DFT results

compound; symmetry; case; method; computed energy band gap [eV]; lab value
BiSbTe3; -; 2D form, biaxially strained in plane by +1.5%; HSE06@PBE; 1.07; -
SnPt2S2Te3Se; -; 2D form, uniaxial strain ε_xx = -2.4%, x ∥ shortest lattice vector; PBE0@PBE; 2.11; -
rhombohedral potassium niobium oxide; -; +2% uniaxial strain parallel to [0001]; GW (G0W0@PBE); 4.03; -
rhombohedral PbMgSeTe; R3m, rhombohedral; -; GGA-PBEsol; 0.41; -
rhombohedral zinc tin nitride; R3m, rhombohedral; -; mBJ; 0.00; -
monoclinic BiSbAs2O8; Pm, monoclinic; +3% uniaxial strain parallel to [001]; HSE06@PBE; 4.34; -
hexagonal zinc telluride; P63mc, hexagonal; -; LDA; 1.11; ZnTe (F-43m): band gap 2.3 eV (300 K)
tetragonal Mo2Ga5; P4/mbm, tetragonal; +5.4% shear deformation between [100] and [001]; SCAN; 0.00; -
monoclinic Y4AlN5; C2/m, monoclinic; -; MS2; 0.69; -
hexagonal Na6SbBi; P-6m2, hexagonal; +2% strain along [0001], no Poisson relaxation; PBE0; 1.12; -
tetragonal ordered Sc0.5In0.5N; P4/mmm, tetragonal; -; GW (G0W0@PBE); 0.85; -
orthorhombic Cd3Se2Te; Cmc21, orthorhombic; -3.6% uniaxial strain parallel to [100]; HSE06@PBE; 1.32; -
wurtzite magnesium telluride; P63mc, hexagonal; (0001) biaxial strain, ε = -1.5%; HSE06@PBE; 3.29; unstrained MgTe (β, wurtzite, P63mc): band gap 3.49 eV (direct)
hexagonal Ti4AlN3; P63/mmc, hexagonal; +2.4% strain along [11-20], no Poisson relaxation; GGA-PBE; 0.00; unstrained Ti4AlN3 (P63/mmc): band gap 0 eV (a metal, no gap)
orthorhombic Ta2WTiSi4; Pmm2, orthorhombic; -; LAK; 0.00; -
MgPbGe2N4; Cm; at 10 GPa; HSE06@PBE; 1.81; -
hexagonal BeIn2P2S; P-6m2, hexagonal; -; revTPSS; 0.28; -
rhombohedral Cd2TiGeO6; R3, rhombohedral; (0001) biaxial strain, ε = +2%; PBE+U; 2.06; -
monoclinic RuCoNi2Si8; P2/m, monoclinic; (001) biaxial strain, ε = +2.4%; RPBE; 0.00; -
ordered In0.5Ga0.5Se; -; 2D form, uniaxial strain ε_xx = +0.8%, x ∥ shortest lattice vector; GGA-PBE; 1.37; -
Si5GeN8; Pm; +1.5% biaxial strain in the (001) plane; HSE06@PBE; 5.19; -
trigonal ordered In0.25Sc0.25Al0.5N; P3m1, trigonal; -; GGA-PBEsol; 1.57; -
ScTaFe3Pt3; P-4m2; -; rSCAN; 0.00; -
rutile stannic oxide; P42/mnm, tetragonal; -; optB86b-vdW; 1.06; band gap 3.7 eV (rutile, 0 K)